Compound; Case; Theory; Quadrupole coupling eQVzz/h of ⁶⁹Ga [MHz]; Net spin on the atom (in its Voronoi cell) [electrons]
β-gallium(III) oxide; point defect Ag(Ga), charge +1, spin 1/2, on the Ga site with 6 O at a mean 2.00 Å, about C1 symmetry, nucleus: Ga with 6 O at 1.93 to 2.04 Å, 4.97 Å from the atom with the most spin; PBEsol on HSE06 geometries; 10.3; -0.001
wurtzite gallium nitride; Fe(Ga)–Zn(Ga), charge 0, spin 2, about C1 symmetry, nucleus: Ga with 4 N at 1.94 to 1.98 Å, 3.2 Å from the atom with the most spin; PBEsol on HSE06 geometries; 11.6; 0.013